## bilayer of HfSSe (S-Hf-Se from the bottom) on GaSe midway between AbbA BcA and AbbA CaB stacking, sites labeled bottom to top, uppercase for anions and lowercase for cations, strained to the same lattice parameter
optB86b-vdW results
remark: not checked against measurements
ΔV (top vacuum − bottom vacuum): -51.0 mV

## HfSSe(S-Hf-Se)/SnS2 in AbC AbC stacking, HfSSe on top and its atoms listed from the bottom, sites labeled bottom to top, uppercase for anions and lowercase for cations, strained to the same lattice parameter
optB86b-vdW results
remark: not checked against measurements
ΔV (top vacuum − bottom vacuum): 63.7 mV
interlayer C-mode frequency (rigid-layer approximation): 17.4 cm⁻¹
LB mode frequency (rigid-layer approximation): 31.8 cm⁻¹

## AbC/BcA-stacked ZrSSe over PtSe2 (S, Zr and Se planes from the bottom up), sites labeled bottom to top, uppercase for anions and lowercase for cations, strained to the same lattice parameter
rev-vdW-DF2 results
remark: not checked against measurements
ΔV (top vacuum − bottom vacuum): -117.2 mV
interlayer C-mode frequency (rigid-layer approximation): 12.7 cm⁻¹
LB mode frequency (rigid-layer approximation): 29.6 cm⁻¹

## a bilayer of H-MoSeTe (Se-Mo-Te from the bottom) in AbA BaB stacking, sites lettered from the bottom, anions in capitals
r2SCAN+rVV10 results
remark: not checked against measurements
ΔV (top vacuum − bottom vacuum): 1442.1 mV
2D electron density lost by the bottom layer to the top layer: 4.38 ×10¹² cm⁻²